Computed values

gas-phase addition of BCl3 onto Ta((CH3)3CN)(N(CH3)2)3, yielding the adduct Ta(BCl2NC(CH3)3)(N(CH3)2)3Cl / transition-state theory with Eckart tunneling on r2SCAN-D4//ωB97X-D3(BJ) (remark: not checked against measurements; a lower saddle may exist; overstated, as the saddle lies below the reactants; may be far slower at low pressure) / log10 of the rate constant in cm³ molecule⁻¹ s⁻¹ (100 °C, high-pressure limit) -15.2 / log10 of the rate constant in cm³ molecule⁻¹ s⁻¹ (200 °C, high-pressure limit) -15.3 / log10 of the rate constant in cm³ molecule⁻¹ s⁻¹ (300 °C, high-pressure limit) -15.3 / log10 of the rate constant in cm³ molecule⁻¹ s⁻¹ (400 °C, high-pressure limit) -15.3
oxidative addition [Ir(Me-amd)(CO)] + CH3OH → [IrH(Me-amd)(CH3O)(CO)] in the gas phase, Me-amd: N,N'-dimethylacetamidinate / transition-state theory with Eckart tunneling on PBE0-D3(BJ)//ωB97X-D3(BJ) (remark: the same calculation in ωB97M-V missed its lab check on rates; overstated, as the saddle lies below the reactants; may be far slower at low pressure) / log10 of the rate constant in cm³ molecule⁻¹ s⁻¹ (100 °C, high-pressure limit) -9.5 / log10 of the rate constant in cm³ molecule⁻¹ s⁻¹ (200 °C, high-pressure limit) -10.1 / log10 of the rate constant in cm³ molecule⁻¹ s⁻¹ (300 °C, high-pressure limit) -10.9 / log10 of the rate constant in cm³ molecule⁻¹ s⁻¹ (400 °C, high-pressure limit) -11.4
gas-phase reaction WCl2F4 + HCl → WCl3F3 + HF / transition-state theory with Eckart tunneling on r2SCAN-D4//ωB97X-D3(BJ) (remark: the same calculation in ωB97M-V missed its lab check on rates) / log10 of the rate constant in cm³ molecule⁻¹ s⁻¹ (100 °C, high-pressure limit) -26.0 / log10 of the rate constant in cm³ molecule⁻¹ s⁻¹ (200 °C, high-pressure limit) -23.3 / log10 of the rate constant in cm³ molecule⁻¹ s⁻¹ (300 °C, high-pressure limit) -21.5 / log10 of the rate constant in cm³ molecule⁻¹ s⁻¹ (400 °C, high-pressure limit) -20.2
gas-phase abstraction reaction of Cl atoms with SiH(CH3)3 to give SiH(CH2)(CH3)2 and HCl / transition-state theory with Eckart tunneling on ωB97M-V//ωB97X-D3(BJ) / log10 of the rate constant in cm³ molecule⁻¹ s⁻¹ (100 °C, high-pressure limit) -10.3 / log10 of the rate constant in cm³ molecule⁻¹ s⁻¹ (200 °C, high-pressure limit) -10.5 / log10 of the rate constant in cm³ molecule⁻¹ s⁻¹ (300 °C, high-pressure limit) -10.7 / log10 of the rate constant in cm³ molecule⁻¹ s⁻¹ (400 °C, high-pressure limit) -10.7
gas-phase reaction WOCl4 + CH3CH2OH → WO(CH3CH2O)Cl3 + HCl / transition-state theory with Eckart tunneling on ωB97M-V//ωB97X-D3(BJ) (remark: this method missed its lab check on rates; overstated, as the saddle lies below the reactants) / log10 of the rate constant in cm³ molecule⁻¹ s⁻¹ (100 °C, high-pressure limit) -13.7 / log10 of the rate constant in cm³ molecule⁻¹ s⁻¹ (200 °C, high-pressure limit) -13.9 / log10 of the rate constant in cm³ molecule⁻¹ s⁻¹ (300 °C, high-pressure limit) -14.0 / log10 of the rate constant in cm³ molecule⁻¹ s⁻¹ (400 °C, high-pressure limit) -14.1
the gas-phase ligand exchange SiHCl3 + Si(CH3)3(N(CH3)2) → SiCl3N(CH3)2 + SiH(CH3)3 / transition-state theory with Eckart tunneling on ωB97M-V//ωB97X-D3(BJ) (remark: not checked against measurements) / log10 of the rate constant in cm³ molecule⁻¹ s⁻¹ (100 °C, high-pressure limit) -31.2 / log10 of the rate constant in cm³ molecule⁻¹ s⁻¹ (200 °C, high-pressure limit) -28.1 / log10 of the rate constant in cm³ molecule⁻¹ s⁻¹ (300 °C, high-pressure limit) -26.1 / log10 of the rate constant in cm³ molecule⁻¹ s⁻¹ (400 °C, high-pressure limit) -24.6
gas-phase oxidative addition WCp2 + SiH2Cl2 → W(SiH2Cl)Cp2Cl / transition-state theory with Eckart tunneling on PW6B95-D3(BJ)//ωB97X-D3(BJ) (remark: the same calculation in ωB97M-V missed its lab check on rates; needs a change of spin, so may be far slower; overstated, as the saddle lies below the reactants; may be far slower at low pressure; strong spin-orbit coupling is left out) / log10 of the rate constant in cm³ molecule⁻¹ s⁻¹ (100 °C, triplet path, high-pressure limit) -14.1 / log10 of the rate constant in cm³ molecule⁻¹ s⁻¹ (200 °C, triplet path, high-pressure limit) -14.3 / log10 of the rate constant in cm³ molecule⁻¹ s⁻¹ (300 °C, triplet path, high-pressure limit) -14.4 / log10 of the rate constant in cm³ molecule⁻¹ s⁻¹ (400 °C, triplet path, high-pressure limit) -14.4
gas-phase reaction Ga(CH3)2(OH) + H2O → Ga(CH3)(OH)2 + CH4 / transition-state theory with Eckart tunneling on CCSD(T)//ωB97X-D3(BJ) (remark: the same calculation in ωB97M-V missed its lab check on rates; its basis overbinds saddles with such heavy atoms, so the barrier is probably too low) / log10 of the rate constant in cm³ molecule⁻¹ s⁻¹ (100 °C, high-pressure limit) -21.7 / log10 of the rate constant in cm³ molecule⁻¹ s⁻¹ (200 °C, high-pressure limit) -20.1 / log10 of the rate constant in cm³ molecule⁻¹ s⁻¹ (300 °C, high-pressure limit) -18.9 / log10 of the rate constant in cm³ molecule⁻¹ s⁻¹ (400 °C, high-pressure limit) -18.1